GFN1-xTB (tight binding) run on monoclinic Ga₄NP₂As in Cm, no. 8, -1.2% biaxial strain in the (001) plane (remark: without LO-TO splitting) finished: highest phonon wavenumber at q = 0 (without LO–TO splitting) = 398 cm-1
MACE-MPA-0+D3(BJ) (machine-learned potential) run on rhombohedral ordered Ba₀.₅Sr₀.₅TeO₄ in R3̄, no. 148 (remark: without LO-TO splitting) finished: highest phonon wavenumber at q = 0 (without LO–TO splitting) = 767 cm-1
DFT (LDA) run on orthorhombic Zr₂Fe₂Al in Immm, no. 71 (remark: without LO-TO splitting) finished: highest phonon wavenumber at q = 0 (without LO–TO splitting) = 365 cm-1
DFT (LDA) run on monoclinic PdSiS₃ in C2/m, no. 12 (remark: without LO-TO splitting) finished: highest phonon wavenumber at q = 0 (without LO–TO splitting) = 567 cm-1